Calculated properties

formula, case, theory, remark, "adsorption energy for molecular (undissociated) adsorption, negative if favorable [eV]"
pristine Ru(0001), "H2 adsorbed on a full inhibitor layer of diethyl sulfide (bound by Et2S → C2H5S* + C2H5*; 2.5 per nm²), 1.57 nm² of surface per supercell", optB88-vdW//r2SCAN+rVV10, r2SCAN+rVV10 missed its lab check on layers' densities and losses; a bond of the adsorbed molecule is much longer than in the gas; the reference surface relaxed to a lower form, -0.28
OH-terminated amorphous HfO2 (6.7 OH nm⁻²), "(cyclopentadienyl)tris(dimethylamido)hafnium adsorbed on a full inhibitor layer of 1-hexyne (bound by BuCCH + OH* → C6H9* + H2O; 5.0 per nm²), 1.19 nm² of surface per supercell", ωB97M-V//r2SCAN+rVV10, not checked against measurements; one patch of a glass that a learned potential made, -0.96
hydroxylated m-ZrO2(-111) surface (4.5 bridging OH/nm²), "MoO2Cl2 adsorbed on a full inhibitor layer of butanethiol (bound by BuSH + OH* → C4H9S* + H2O; 3.0 per nm²), 1.33 nm² of surface per supercell", rev-vdW-DF2//r2SCAN+rVV10, not checked against measurements, -1.84
pristine Cu(111), "(1-ethyl-1,4-cyclohexadiene)(ethylbenzene)ruthenium adsorbed on a full inhibitor layer of acetic acid (bound by AcOH → C2H3O2* + ½ H2; 6.7 per nm²), less one molecule per cell,, 1.48 nm² of surface per supercell", optB88-vdW//r2SCAN+rVV10, not checked against measurements, -0.87
bare TiN(100), "MoCl5 adsorbed on a full inhibitor layer of acetone (bound by acetone → C3H5O* + ½ H2; 3.4 per nm²), 1.78 nm² cell", rev-vdW-DF2//r2SCAN+rVV10, not checked against measurements, -2.08
pristine Pt(111), "tricarbonyl(trimethylenemethane)ruthenium adsorbed on a full inhibitor layer of acetic acid (bound by AcOH → C2H3O2* + ½ H2; 7.2 per nm²), less one molecule per cell,, 1.67 nm² of surface per supercell", rev-vdW-DF2//r2SCAN+rVV10, not checked against measurements, -0.42
amorphous MoO3 with 4.1 OH per nm² (a model of molybdenum's native oxide), "H2 adsorbed on a full inhibitor layer of bis(dimethylamino)dimethylsilane (bound by SiMe2(NMe2)2 + H* → SiC4H12N* + C2H7N; 2.0 per nm²), 1.46 nm² cell", rev-vdW-DF2//r2SCAN+rVV10, r2SCAN+rVV10 missed its lab check on layers' densities and losses; one patch of a glass that a learned potential made, -0.13
pristine W(110), "H2O adsorbed on a full inhibitor layer of butylamine (bound by BuNH2 → C4H10N* + ½ H2; 6.1 per nm²), 1.48 nm² of surface per supercell", rev-vdW-DF2//r2SCAN+rVV10, r2SCAN+rVV10 missed its lab check on layers' densities and losses, -0.10
"amorphous Si3N4 with 4.3 NH2 and 4.3 NH per nm², carrying the product of N-H* + Ru(dmpd)2 → N-Ru(dmpd)* + Hdmpd", "H2 adsorbed, 1.16 nm² cell", rev-vdW-DF2//r2SCAN+rVV10, not checked against measurements; one patch of a glass that a learned potential made; the precursor's own reaction is doubtful; the slab has a lower form, -0.10
"Si(100)-(2×1) with two Cl per dimer, one on each dimer atom", "tetrakis(ethylmethylamido)hafnium adsorbed, 1.18 nm² of surface per supercell", HSE06-D3(BJ)//r2SCAN+rVV10, not checked against measurements; an electron probably moves on adsorption; crowded by its periodic images, -0.81
OH-terminated amorphous SiO2 (4.1 OH nm⁻²), "tricarbonyl(trimethylenemethane)ruthenium adsorbed on a full inhibitor layer of octylphosphonic acid (bound by OctPO3H2 + OH* → PC8H18O3* + H2O; 4.1 per nm²), 1.45 nm² of surface per supercell", optB88-vdW//r2SCAN+rVV10, not checked against measurements; one patch of a glass that a learned potential made; the slab has a lower form, -0.78
disordered RuO2 on Ru(0001) with an OH density of 3.8 nm⁻² (ruthenium native-oxide model), "tricarbonyl(1,3-cyclohexadiene)ruthenium adsorbed, 1.57 nm² of surface per supercell", r2SCAN+rVV10, "not checked against measurements; a lower, reacted state exists; one patch of a glass that a learned potential made", -1.05
pristine Co(0001), "tricarbonyl(cycloheptatriene)molybdenum adsorbed, 0.84 nm² of surface per supercell", optB88-vdW//r2SCAN+rVV10, not checked against measurements, -2.45
"bare cubic TaN(100), distorted", "acetic acid adsorbed, 1.54 nm² cell", rev-vdW-DF2//r2SCAN+rVV10, not checked against measurements; a structure isn't fully relaxed; its electronic state is in doubt; the ideal slab's distortion is peculiar to this cell, -1.46
amorphous Al2O3 with 7.2 OH per nm², "bis(acetylacetonato)dioxomolybdenum adsorbed on a full inhibitor layer of acetic acid (bound by AcOH + OH* → C2H3O2* + H2O; 5.4 per nm²), 1.11 nm² cell", rev-vdW-DF2//r2SCAN+rVV10, not checked against measurements; crowded by its periodic images; one patch of a glass that a learned potential made; the reference layer relaxed to a lower form; the slab has a lower form, -0.79
wurtzite CoO(0001) with 5.7 bridging OH per nm² (a model of cobalt's native oxide), "tricarbonyl(trimethylenemethane)ruthenium adsorbed on a full inhibitor layer of ethanol (bound by EtOH + OH* → C2H5O* + H2O; 5.7 per nm²), 1.40 nm² cell", rev-vdW-DF2//r2SCAN+rVV10, not checked against measurements; this method nearly closes the oxide's gap, -0.31